{"formula": "rhombohedral Cd2STe", "sg": "R3m, rhombohedral", "case": "neutral S vacancy (V_S) (site 3 of 4), 48-atom cell, chemical potentials of the pure elements", "xc": "PBEsol", "defect formation energy [eV]": 2.60}
{"formula": "orthorhombic Au3Ba2Si", "sg": "Pmm2, orthorhombic", "case": "neutral Si-on-Au antisite (Si_Au) (next to 3 Au), supercell size: 24 atoms", "xc": "r²SCAN", "average displacement of first-nearest-neighbor atoms away from the defect site [Å]": -0.303, "max. displacement of host atoms [Å]": 0.329}
{"formula": "triclinic TaHfSe2Te2", "sg": "P-1, triclinic", "case": "neutral Te vacancy (V_Te) (next to 1 Hf and 2 Ta), supercell size: 24 atoms", "xc": "optPBE-vdW", "electronic density of states near the Fermi level (within about 0.4 eV) [states/eV per atom]": 0.459}
{"formula": "Ti8C5", "sg": "R-3m", "case": "Ge substituting for C (site 3 of 3), 1 in 10", "xc": "optB86b-vdW", "remark": "doubtful: the average over energy may be far from the value at the Fermi level itself, and can even change the other way", "electronic density of states near the Fermi level (within about 0.4 eV) [states/eV per atom]": 0.570}